DFT results

When a B-on-C substitution (BC) in Mg2Rh6C (Fm-3m) (on 1 of 4 sublattice sites) is calculated with LDA (remark: doubtful: it includes the strain energy of another functional's geometry), the ΔE_sub is -0.60 eV.
When an As-on-P substitution (AsP) (4-fold site) in LaCu4P3 (P4/mmm) (on 1 of 12 sublattice sites) is calculated with WC (remark: doubtful: it includes the strain energy of another functional's geometry), the ΔE_sub is 0.30 eV.
We ran r2SCAN on an As-on-P substitution (AsP) in a sheet of AgP2F12 (on 1 of 6 sublattice sites) and found that its ΔE_sub is 2.99 eV.
When a Pt-on-Ag substitution (PtAg) (14-fold site) in La4PdAg3 (P4/mmm) (on 1 of 12 sublattice sites) is calculated with r2SCAN+D3(BJ)-ATM+SOC (remark: doubtful: it includes the strain energy of another functional's geometry), the ΔE_sub is -1.89 eV.
When a Sr-on-La substitution (SrLa) in BaLaCuSe3 (Pnma) (on 1 of 8 sublattice sites) is calculated with PET-MAD-S 1.6+D3(BJ) (machine-learned potential), the ΔE_sub is 1.03 eV.
When a Cl-on-Br substitution (ClBr) (site 1 of 2) in CsYIn2Br6 (R3) (on 1 of 18 sublattice sites) is calculated with PBEsol, the ΔE_sub is -0.31 eV.
We ran PBEsol on Cu substituting for Pb in Pb3Ga3Ge2SbO14 (P321) (1 in 6) and found that its ΔE_sub is 2.83 eV.
We ran MACE-MPA-0 (machine-learned potential) on a Cd-on-Cu substitution (CdCu) in SrCuBi (P63/mmc) (on 1 of 8 sublattice sites) and found that its ΔE_sub is 0.12 eV.
We ran r2SCAN on a Ge-on-Al substitution (GeAl) (next to 4 Al, 2 Ir and 6 Pt) in IrPt2Al3 (Fmmm) (on 1 of 12 sublattice sites) and found that its ΔE_sub is 2.22 eV.
We ran PBEsol on an As-on-Ge substitution (AsGe) (site 1 of 3) in La2Ni3AlGe4 (C222) (on 1 of 12 sublattice sites) and found that its ΔE_sub is -0.24 eV.
When a Sc-on-Mo substitution (ScMo) in AlB2-type MoB2 (on 1 of 8 sublattice sites) is calculated with PBEsol, the ΔE_sub is -2.88 eV.
We ran MS1 on a Hg-on-Au substitution (HgAu) (4-fold site) in Ba2PdAu3Zn4 (P-4m2) (on 1 of 12 sublattice sites) (remark: doubtful: it includes the strain energy of another functional's geometry) and found that its ΔE_sub is 0.54 eV.
We ran TM on a Sr-on-Ba substitution (SrBa) in BaAg2BiAs (P4/nmm) (on 1 of 8 sublattice sites) (remark: doubtful: it includes the strain energy of another functional's geometry) and found that its ΔE_sub is 0.38 eV.
We ran r2SCAN+rVV10 on a Ba-on-Rb substitution (BaRb) in vacancy-ordered double perovskite Rb2PdI6 (on 1 of 8 sublattice sites) (remark: doubtful) and found that its ΔE_sub is -2.85 eV.
We ran LDA on Pb substituting for Y in ThSi2-type YSi2 (I41/amd) (1 in 10) (remark: doubtful: it includes the strain energy of another functional's geometry) and found that its ΔE_sub is 3.74 eV.
We ran r2SCAN on a Se-on-P substitution (SeP) in CrCoP (Pnma) (on 1 of 8 sublattice sites) (remark: doubtful: it includes the strain energy of another functional's geometry) and found that its ΔE_sub is 1.59 eV.
When a Zn-on-Hg substitution (ZnHg) in zinc-blende HgSe (F-43m) (on 1 of 16 sublattice sites) is calculated with r2SCAN, the ΔE_sub is -1.10 eV.
We ran SevenNet-l3i5 (machine-learned potential) on a substitutional Co impurity (CoSi) in BC8 Si (on 1 of 64 sublattice sites) and found that its ΔE_sub is -0.35 eV.
We ran r2SCAN on an As-on-N substitution (AsN) (site 3 of 3) in Ga4Al2N5P (R3) (on 1 of 10 sublattice sites) and found that its ΔE_sub is 2.70 eV.
We ran MACE-MPA-0+D3(BJ) (machine-learned potential) on a Li-on-Si substitution (LiSi) in SiO2 (P6322) (on 1 of 12 sublattice sites) and found that its ΔE_sub is 10.25 eV.
We ran rev-vdW-DF2 on a Sb-on-Cd substitution (SbCd) (next to 4 Te) in ordered CdS0.25Te0.75 (Pmm2) (on 1 of 16 sublattice sites) (remark: doubtful: it includes the strain energy of another functional's geometry) and found that its ΔE_sub is 2.15 eV.
When a Fe-on-vanadium substitution (Fe_V) in Nb2VW (P4/mmm) (on 1 of 8 sublattice sites) is calculated with HSE06 (remark: not the ground state; doubtful), the ΔE_sub is 0.75 eV.
When a Ge-on-As substitution (GeAs) (site 1 of 4) in ordered Ga0.875Al0.125As (Cmm2) (on 1 of 16 sublattice sites) is calculated with r2SCAN+rVV10 (remark: doubtful), the ΔE_sub is 1.35 eV.
We ran PET-OMAD-S (machine-learned potential) on Cd substituting for Sn in Nb6FeSn2 (P31m) (1 in 6) and found that its ΔE_sub is 1.15 eV.